r2SCAN on HSE06 geometries gives the lutetium-carbon pair (Lu_Hf–C_O) in monoclinic hafnium oxide (charge +2, spin 1/2, on the O site with 3 Hf at a mean 2.08 Å, about C1 symmetry, nucleus: O with 1 C at 1.41 Å and 3 Hf at 2.22 to 2.53 Å, 1.41 Å from the atom with the most spin) a nuclear quadrupole coupling constant of ¹⁷O of -7.70 MHz and a Voronoi spin population of the atom of 0.086 electrons.
HSE06 predicts that the nitrogen-fluorine pair (N_O–F_O) in monoclinic zirconia (charge +1, spin 1/2, on the O site with 3 Zr at a mean 2.09 Å and the O site with 3 Zr at a mean 2.09 Å, about C1 symmetry, nucleus: O with 3 Zr at 2.04 to 2.18 Å, 2.73 Å from the atom with the most spin) (remark: this charge is never the stable one; the sign means little, as η is near 1) has a nuclear quadrupole coupling constant of ¹⁷O of -0.78 MHz and an EFG asymmetry parameter η of 0.90.
r2SCAN on HSE06 geometries predicts that the gallium-carbon pair (Ga_Al–C_O) in sapphire (alumina) (charge +1, spin 1/2, about C1 symmetry, nucleus: O with 4 Al at 1.85 to 2.17 Å, 2.5 Å from the atom with the most spin) (remark: this charge is never the stable one) has a nuclear quadrupole coupling constant of ¹⁷O of 1.97 MHz and a Voronoi spin population of the atom of 0.060 electrons.